DFT results

| formula | symmetry | case | theory | remark | work function [eV] |
|---|---|---|---|---|---|
| Cu3Si | P63/mmc | (0001) surface, 8.1 Å film | LDA | doubtful | 5.11 |
| nickel silicide Ni<sub>3</sub>Si<sub>4</sub> | C2/m, No. 12 | (010) surface, slab thickness = 5.4 Å | LDA | - | 5.08 |
| intermetallic LaZnGa<sub>3</sub> | - | (100) slab, around 9 angstroms thick, outermost gallium swapped out for aluminum | AM05 | - | 3.73 |
| Hf2NiGeSi | C2/m | (010) surface, 5.8 Å film | r²SCAN+rVV10 | - | 4.43 |
| intermetallic AuAg<sub>6</sub>Zn<sub>2</sub> | - | (110) slab, ~11 Å thick, indexed on the ordered crystal's axes | LDA | - | 4.33 |
| manganese gallium selenide Mn<sub>2</sub>Ga<sub>2</sub>Se<sub>5</sub> | P-3m1, No. 164 | ultrathin sheet, N = 2 layers | r²SCAN | not the ground state | 4.04 |
| intermetallic NbCo<sub>3</sub> | - | (0001) slab, approximately 14 Å thick | HSE | doubtful | 4.65 |
| V2Ru | P-3m1 | (11-20) surface, 8.4 Å film | r²SCAN+D3(BJ)-ATM+SOC | - | 4.75 |
| intermetallic ScPdGa | - | (001) slab, around 8 angstroms thick, outermost gallium swapped out for indium | optPBE-vdW | - | 4.52 |
| Zr4TiZn5 | P4/mmm | (110) surface, 6.9 Å film | LDA | - | 4.31 |
| intermetallic ScZr<sub>3</sub>In<sub>3</sub> (0001) | P6<sub>3</sub>/m, No. 176 | slab thickness = 7.3 Å | GGA-PBEsol | - | 4.13 |
| intermetallic TiAu<sub>2</sub>Zn<sub>2</sub> (110) | Cmcm, No. 63 | slab thickness = 8.2 Å | GGA-PBEsol | - | 4.36 |
| zirconium cobalt germanide ZrCoGe | P4/nmm, No. 129 | (100) surface, slab thickness = 9.5 Å | MS0 | - | 3.72 |
| intermetallic Ta<sub>2</sub>Ni<sub>3</sub> (100) | P4/nmm, No. 129 | slab thickness = 6.3 Å | HSE | - | 4.15 |
| intermetallic VRu<sub>3</sub> (111) | Pm-3m, No. 221 | slab thickness = 10.8 Å | GGA-PBEsol | - | 4.90 |
| intermetallic MnAl<sub>5</sub> (10-10) | P6<sub>3</sub>22, No. 182 | slab thickness = 12.4 Å | LDA | doubtful | 4.27 |